Calculations on Ge2WO7 (space group #2) with r2SCAN+rVV10 yield an average volume per atom of 11 Å3/atom.

With r2SCAN+rVV10, we obtain for Mo3V4O19 (space group #11) an average volume per atom of 12 Å3/atom.

With DFT (r2SCAN), we obtain for MnCr6VTe12 (space group P312) a bulk modulus K of 45 GPa.

With DFT (r2SCAN), we obtain for BeCoB (space group #11) an average volume per atom of 8 Å3/atom.

With DD-r2SCANH, we obtain for hollandite titanium dioxide a DD-r²SCANH direct–fundamental gap difference Eg,dir − Eg of 0.03 eV.

Calculations on Ni3Co8 (space group #12) with DFT (r2SCAN) yield a total magnetic moment per atom of 1.5 μ_B/atom.

Calculations on the (001) surface of Zr3P6O17F8 (space group P21/m) with r2SCAN+rVV10 yield an IP of 8.2 eV.

With DFT (r2SCAN), we obtain for Ta7Zr2Sc2C9 (space group #166) a shear modulus μ of 177 GPa and a Young's modulus of 431 GPa.

With r2SCAN+U, we obtain for manganese tetrafluoride (space group #64) a total magnetic moment per atom of 0.0 μ_B/atom.

With DFT (r2SCAN), we obtain for Zn3Cu2O4 (space group #29) a ρ of 6.00 g cm⁻³, an energy relative to competing phases of 55 meV per atom, a cohesive energy of the solid of 3.83 eV/atom and a N(EF) of 0.02 per eV per atom.

With PBEsol+DMFT at 600 K with a fixed double counting, paramagnetic, we obtain for Fe2LaSiC (space group #63) (double counting: fixed, bands: pbesol, kelvin: 600) an Eg (DMFT, paramagnetic) of 0.0 eV, a DFT+DMFT mass enhancement factor of 1.90, a γ per formula unit (DMFT) of 35.0 mJ/(mol K²), a largest long-lived local moment of the paramagnet along a single axis from dynamical mean-field theory of 0.80 Bohr magnetons and a maximum root-mean-square z component of the instantaneous local moment in DMFT of 1.94 Bohr magnetons.

With r2SCAN+rVV10, we obtain for SiF4 (space group I-43m) a formation energy from the elements of -3.4 eV/atom.

With DFT (r2SCAN), we obtain for the Nb2TaLiN4 (301) surface (space group #51) a surface energy per unit area of 2.4 J m-2.

With r2SCAN+U, we obtain for FeLi2F4 (space group #136) a ρ of 2.68 g cm⁻³ and an energy relative to competing phases of 126 meV per atom.

With DFT (r2SCAN), we obtain for MnCr2Ge (space group #225) a ρ of 7.31 g cm⁻³, an energy relative to competing phases of 16 meV per atom, a cohesive energy of the solid of 3.58 eV/atom and a N(EF) of 0.26 per eV per atom.

Calculations on Cu2AgPO4 (space group #2) with r2SCAN+rVV10 yield a ρ of 5.84 g cm⁻³, an energy relative to competing phases of 67 meV per atom, a cohesive energy of the solid of 4.62 eV/atom and a N(EF) of 0.06 per eV per atom.